Calculations on Ga on Si's site in 3C-SiC (F-43m) (3C polytype, charge 0, spin 1/2, about C3v symmetry) with HSE06 yield a net spin on all the C atoms of 0.93 electrons, a net spin on all the Ga atoms of 0.04 electrons and a net spin on all the Si atoms of 0.04 electrons.